DFT results

At the r2SCAN+rVV10 level, the reaction Si-CH3 + HF → Si-F + CH4 of one molecule with one Si-CH3 bond in Si$_{22}$C$_{22}$O$_{33}$H$_{66}$ supercell representing low-k OSG (SiCOH) with one terminal methyl per Si (at one 1.85 Å bond picked for a low product, with the attacked Si bonded to 3 O and 1 C, and the leaving C to 3 H and 1 Si at angles of 110°, 110° and 113° to the bond, with the molecule beside it, before it reacts) (remark: the glass is a bond-switching model) shows a QTAIM charge of the attacked Si center of 3.14 e, a Bader charge of the leaving carbon of -0.74 e, a Bader effective charge of the F atom originating from the molecule of -0.80 e and a q$_{Bader}$(transferred H) of 0.74 e.
At the r2SCAN+rVV10 level, the reaction Si-O + H2O → Si-OH + H-O of one molecule with one Si-O bond in amorphous SiOCN with 11% H (modelled as Si40O40N18C10H14) (at one 1.66 Å bond picked as typical, with the attacked Si bonded to 2 O, 1 N and 1 C, and the leaving O to 2 Si at an angle of 120° to the bond, with the molecule beside it, before it reacts) (remark: the glass is a bond-switching model) shows a QTAIM charge of the attacked Si center of 3.07 e, a Bader charge of the leaving oxygen of -1.63 e, a Bader effective charge of the O atom originating from the molecule of -1.27 e and a q$_{Bader}$(transferred H) of 0.61 e.
According to r2SCAN+rVV10, the reaction Si-C + HCl → Si-Cl + H-C of one molecule with one Si-C bond in organosilicate glass (SiCOH) with 25% of its bridges as Si-CH$_{2}$-Si (Si$_{32}$C$_{16}$O$_{48}$H$_{32}$ model) (at one 1.86 Å bond picked as typical, with the attacked Si bonded to 2 O and 2 C, and the leaving C to 2 H and 2 Si at angles of 107°, 110° and 115° to the bond, at the transition state) (remark: the glass is a bond-switching model) has a QTAIM charge of the attacked Si center of 2.99 e, a Bader charge of the leaving carbon of -0.86 e, a Bader effective charge of the Cl atom originating from the molecule of -0.72 e and a q$_{Bader}$(transferred H) of -0.04 e.
According to r2SCAN+rVV10, the reaction Si-N + NH3 → Si-NH2 + H-N of one molecule with one Si-N bond in amorphous Hf2Si2O5N2 (at one 1.78 Å bond picked for a low transition state and for a low product, with the attacked Si bonded to 3 O and 1 N, and the leaving N to 3 Si at angles of 116° and 120° to the bond, before the molecule comes) (remark: a learned potential made the glass) has a QTAIM charge of the attacked Si center of 3.21 e and a Bader charge of the leaving nitrogen of -2.30 e.
According to r2SCAN+rVV10, the reaction Si-O + NH3 → Si-NH2 + H-O of one molecule with one Si-O bond in porous OSG low-k dielectric (SiCOH) with Si:CH3 = 3:2 (represented by Si$_{27}$C$_{18}$O$_{45}$H$_{54}$) (at one 1.63 Å bond picked for a low product, with the attacked Si bonded to 3 O and 1 C, and the leaving O to 2 Si at an angle of 138° to the bond, in the product) (remark: the glass is a bond-switching model) has a QTAIM charge of the attacked Si center of 3.12 e, a Bader charge of the leaving oxygen of -1.49 e, a Bader effective charge of the N atom originating from the molecule of -1.58 e and a q$_{Bader}$(transferred H) of 0.65 e.
At the r2SCAN+rVV10 level, the reaction Si-O + HF → Si-F + H-O of one molecule with one Si-O bond in a-SiOC (9 at.% C, H-free, Si$_{42}$C$_{10}$O$_{64}$ supercell) (at one 1.61 Å bond picked as typical, with the attacked Si bonded to 4 O, and the leaving O to 2 Si at an angle of 122° to the bond, in the product) (remark: the glass is a bond-switching model; the attacked bond doesn't fully break) shows a QTAIM charge of the attacked Si center of 3.27 e, a Bader charge of the leaving oxygen of -1.50 e, a Bader effective charge of the F atom originating from the molecule of -0.84 e and a q$_{Bader}$(transferred H) of 0.67 e.
According to r2SCAN+rVV10, the reaction Si-O + H2O → Si-OH + H-O of one molecule with one Si-O bond in MgSiO$_{3}$ in non-crystalline form (at one 1.62 Å bond picked as typical, with the attacked Si bonded to 4 O, and the leaving O to 1 Si and 2 Mg at angles of 98° and 130° to the bond, at the transition state) (remark: a learned potential made the glass; other bonds change too; the attacked bond doesn't fully break) has a QTAIM charge of the attacked Si center of 3.23 e, a Bader charge of the leaving oxygen of -1.46 e, a Bader effective charge of the O atom originating from the molecule of -1.48 e and a q$_{Bader}$(transferred H) of 0.62 e.
According to r2SCAN+rVV10, the reaction Si-O + H2O → Si-OH + H-O of one molecule with one Si-O bond in borophosphosilicate glass (Si$_{28}$B$_{6}$P$_{4}$O$_{75}$, B:P:Si = 3:2:14) (at one 1.62 Å bond picked as typical, with the attacked Si bonded to 4 O, and the leaving O to 2 Si at an angle of 143° to the bond, before the molecule comes) (remark: the glass is a bond-switching model) has a QTAIM charge of the attacked Si center of 3.27 e and a Bader charge of the leaving oxygen of -1.63 e.
According to r2SCAN+rVV10, the reaction Si-C + H2O → Si-OH + H-C of one molecule with one Si-C bond in amorphous SiC:H with a hydrogen content of 42 at.% (simulation cell Si$_{40}$C$_{44}$H$_{60}$) (at one 1.9 Å bond picked as typical, with the attacked Si bonded to 4 C, and the leaving C to 2 H and 2 Si at angles of 106°, 108° and 109° to the bond, before the molecule comes) (remark: the glass is a bond-switching model) has a QTAIM charge of the attacked Si center of 2.76 e and a Bader charge of the leaving carbon of -1.39 e.
According to r2SCAN+rVV10, the reaction Si-C + H2O → Si-OH + H-C of one molecule with one Si-C bond in hydrogenated amorphous silicon carbonitride (a-SiCN:H, 21 at.% H, Si$_{46}$N$_{32}$C$_{26}$H$_{28}$ cell) (at one 2.08 Å bond picked as typical, with the attacked Si bonded to 1 H, 1 N and 2 C, and the leaving C to 1 H and 3 Si at angles of 93°, 120° and 138° to the bond, with the molecule beside it, before it reacts) (remark: the glass is a bond-switching model) has a QTAIM charge of the attacked Si center of 2.66 e, a Bader charge of the leaving carbon of -1.91 e, a Bader effective charge of the O atom originating from the molecule of -1.30 e and a q$_{Bader}$(transferred H) of 0.62 e.
According to r2SCAN+rVV10, the reaction Si-N + HF → Si-F + H-N of one molecule with one Si-N bond in Si$_{28}$B$_{24}$N$_{54}$C$_{8}$H$_{10}$ model of amorphous SiBCN with 8 at.% hydrogen (at one 1.67 Å bond picked as typical, with the attacked Si bonded to 3 N and 1 C, and the leaving N to 3 Si at angles of 124° and 140° to the bond, before the molecule comes) (remark: the glass is a bond-switching model) has a QTAIM charge of the attacked Si center of 2.98 e and a Bader charge of the leaving nitrogen of -2.33 e.
At the r2SCAN+rVV10 level, the reaction Si-C + H2O → Si-OH + H-C of one molecule with one Si-C bond in hydrogenated amorphous silicon carbonitride (a-SiCN:H, 39 at.% H, Si$_{36}$N$_{22}$C$_{28}$H$_{54}$ cell) (at one 1.9 Å bond picked as typical, with the attacked Si bonded to 1 N and 3 C, and the leaving C to 1 H and 3 Si at angles of 104°, 110° and 121° to the bond, before the molecule comes) (remark: the glass is a bond-switching model) shows a QTAIM charge of the attacked Si center of 2.82 e and a Bader charge of the leaving carbon of -2.09 e.
At the r2SCAN+rVV10 level, the reaction Si-O + HF → Si-F + H-O of one molecule with one Si-O bond in amorphous Zn2SiO4 (at one 1.64 Å bond picked for a low transition state, with the attacked Si bonded to 4 O, and the leaving O to 1 Si and 2 Zn at angles of 108° and 125° to the bond, in the product) (remark: a learned potential made the glass; other bonds change too) shows a QTAIM charge of the attacked Si center of 3.23 e, a Bader charge of the leaving oxygen of -1.26 e, a Bader effective charge of the F atom originating from the molecule of -0.87 e and a q$_{Bader}$(transferred H) of 0.63 e.
According to r2SCAN+rVV10, the reaction Si-OH + NH3 → Si-NH2 + H2O of one molecule with one Si-OH bond in amorphous SiO2 with one OH group to six Si (modelled as Si36O75H6) (at one 1.61 Å bond picked as typical, with the attacked Si bonded to 4 O, and the leaving O to 1 H and 1 Si at an angle of 119° to the bond, before the molecule comes) (remark: the glass is a bond-switching model) has a QTAIM charge of the attacked Si center of 3.26 e and a Bader charge of the leaving oxygen of -1.46 e.
According to r2SCAN+rVV10, the reaction Si-O + NH3 → Si-NH2 + H-O of one molecule with one Si-O bond in OSG (SiCOH) with one methyl group per three Si atoms (modeled as Si$_{30}$C$_{10}$O$_{55}$H$_{30}$) (at one 1.6 Å bond picked as typical, with the attacked Si bonded to 4 O, and the leaving O to 2 Si at an angle of 153° to the bond, in the product) (remark: the glass is a bond-switching model) has a QTAIM charge of the attacked Si center of 3.23 e, a Bader charge of the leaving oxygen of -1.51 e, a Bader effective charge of the N atom originating from the molecule of -1.64 e and a q$_{Bader}$(transferred H) of 0.64 e.
According to r2SCAN+rVV10, the reaction Si-H + H2 → Si-H + H2 of one molecule with one Si-H bond in hydrogenated silicon nitride glass (SiN:H, H atomic fraction 20%) represented by Si$_{44}$N$_{62}$H$_{26}$ (at one 1.47 Å bond picked for a low product, with the attacked Si bonded to 1 H and 3 N, and the leaving H to 1 Si, with the molecule beside it, before it reacts) (remark: the glass is a bond-switching model) has a QTAIM charge of the attacked Si center of 2.96 e, a Bader charge of the leaving hydrogen of -0.66 e, a QTAIM charge of the molecule's attacking H atom of -0.02 e and a q$_{Bader}$(transferred H) of 0.02 e.
At the r2SCAN+rVV10 level, the reaction Si-O + HCl → Si-Cl + H-O of one molecule with one Si-O bond in fluorosilicate glass (SiOF) with 7 atomic percent fluorine (model composition Si$_{36}$F$_{8}$O$_{68}$) (at one 1.63 Å bond picked for a low transition state, with the attacked Si bonded to 4 O, and the leaving O to 2 Si at an angle of 132° to the bond, with the molecule beside it, before it reacts) (remark: the glass is a bond-switching model) shows a QTAIM charge of the attacked Si center of 3.28 e, a Bader charge of the leaving oxygen of -1.63 e, a Bader effective charge of the Cl atom originating from the molecule of -0.35 e and a q$_{Bader}$(transferred H) of 0.36 e.
At the r2SCAN+rVV10 level, the reaction Si-O + HBr → Si-Br + H-O of one molecule with one Si-O bond in amorphous SiO2 (at one 1.62 Å bond picked as typical, with the attacked Si bonded to 4 O, and the leaving O to 2 Si at an angle of 128° to the bond, at the transition state) (remark: a learned potential made the glass) shows a QTAIM charge of the attacked Si center of 3.17 e, a Bader charge of the leaving oxygen of -1.54 e, a Bader effective charge of the Br atom originating from the molecule of -0.61 e and a q$_{Bader}$(transferred H) of 0.62 e.
According to r2SCAN+rVV10, the reaction Si-N + H2 → Si-H + H-N of one molecule with one Si-N bond in amorphous hydrogenated silicon-rich nitride (SiN:H) with 13 atomic percent hydrogen (simulation cell Si$_{52}$N$_{56}$H$_{16}$) (at one 1.79 Å bond picked for a low product, with the attacked Si bonded to 3 N and 1 Si, and the leaving N to 3 Si at angles of 111° and 128° to the bond, at the transition state) (remark: the glass is a bond-switching model) has a QTAIM charge of the attacked Si center of 1.80 e, a Bader charge of the leaving nitrogen of -2.13 e, a QTAIM charge of the molecule's attacking H atom of -0.50 e and a q$_{Bader}$(transferred H) of 0.39 e.
According to r2SCAN+rVV10, the reaction Si-O + HF → Si-F + H-O of one molecule with one Si-O bond in Si$_{4}$O$_{5}$N$_{2}$ in non-crystalline form (at one 1.62 Å bond picked as typical, with the attacked Si bonded to 4 O, and the leaving O to 2 Si at an angle of 131° to the bond, with the molecule beside it, before it reacts) (remark: a learned potential made the glass) has a QTAIM charge of the attacked Si center of 3.27 e, a Bader charge of the leaving oxygen of -1.63 e, a Bader effective charge of the F atom originating from the molecule of -0.78 e and a q$_{Bader}$(transferred H) of 0.75 e.
At the r2SCAN+rVV10 level, the reaction Si-N + HCl → Si-Cl + H-N of one molecule with one Si-N bond in Si$_{3}$N$_{4}$ in non-crystalline form (at one 1.65 Å bond picked as typical, with the attacked Si bonded to 4 N, and the leaving N to 2 Si at an angle of 129° to the bond, in the product) (remark: a learned potential made the glass; other bonds change too; the molecule splits at another bond first; the attacked bond doesn't fully break) shows a QTAIM charge of the attacked Si center of 3.13 e, a Bader charge of the leaving nitrogen of -1.98 e, a Bader effective charge of the Cl atom originating from the molecule of -0.81 e and a q$_{Bader}$(transferred H) of 0.42 e.
At the r2SCAN+rVV10 level, the reaction Si-O + NH3 → Si-NH2 + H-O of one molecule with one Si-O bond in phosphorus-doped oxide (PSG) with 1 P per 8 Si (Si$_{32}$P$_{4}$O$_{74}$ cell) (at one 1.6 Å bond picked as typical, with the attacked Si bonded to 4 O, and the leaving O to 2 Si at an angle of 161° to the bond, in the product) (remark: the glass is a bond-switching model; other bonds change too; the attacked bond doesn't fully break) shows a QTAIM charge of the attacked Si center of 3.25 e, a Bader charge of the leaving oxygen of -1.49 e, a Bader effective charge of the N atom originating from the molecule of -1.62 e and a q$_{Bader}$(transferred H) of 0.66 e.
At the r2SCAN+rVV10 level, the reaction Si-O + HF → Si-F + H-O of one molecule with one Si-O bond in amorphous Si2N2O (at one 1.61 Å bond picked as typical, with the attacked Si bonded to 3 O and 1 N, and the leaving O to 2 Si at an angle of 122° to the bond, before the molecule comes) (remark: a learned potential made the glass) shows a QTAIM charge of the attacked Si center of 3.23 e and a Bader charge of the leaving oxygen of -1.64 e.
According to r2SCAN+rVV10, the reaction Si-Si + HF → Si-F + H-Si of one molecule with one Si-Si bond in hydrogenated amorphous Si network (H$_{12}$Si$_{108}$) in which 10% of the atoms are H (at one 2.37 Å bond picked as typical, with the attacked Si bonded to 4 Si, and the leaving Si to 4 Si at angles of 90°, 96° and 116° to the bond, with the molecule beside it, before it reacts) (remark: a learned potential made the glass) has a QTAIM charge of the attacked Si center of -0.14 e, a Bader charge of the leaving silicon of -0.08 e, a Bader effective charge of the F atom originating from the molecule of -0.83 e and a q$_{Bader}$(transferred H) of 0.63 e.